Crystal	System	Functional	Remark	Result
diamond-cubic germanium	diffusion of interstitial K, path: the lowest for long-range travel, charge +1	DFT-HSE06	the same calculation in r2SCAN missed its lab check	lowest principal value of the saddle's elastic dipole less the ground state's orientation average (positive if it expands the crystal) -9.7 eV; middle principal value of the saddle's elastic dipole less the ground state's orientation average (positive if it expands the crystal) 8.0 eV; highest principal value of the saddle's elastic dipole less the ground state's orientation average (positive if it expands the crystal) 8.0 eV
W(NtBu)2(NMe2)2 adsorbed on β-Si3N4(0001) with 6.0 NH2 and 6.0 NH per nm²	molecularly adsorbed at 0.67 per nm²	ωB97M-V//r²SCAN+rVV10	not checked against measurements	adsorption energy (negative if bound) -0.90 eV
gaseous W(NH3)⁺	cation of: amminetungsten	ωB97M-V//ωB97X-D3(BJ)	-	ground-state spin multiplicity 6
bare Co(0001)	Cl atom (in Cl3MoO; bonded to Mo, and to 2 Co of the surface) of the adsorbed product of the step MoOCl4 → MoOCl3* + Cl*, coverage 1.19 per nm²	RPBE ΔSCF on r²SCAN+rVV10 geometries	its lab check passed, but had no case like this; the product may have lower forms	core-level Cl 2p3/2 binding energy (from the Fermi level, calibrated to one measured line) 198.61 eV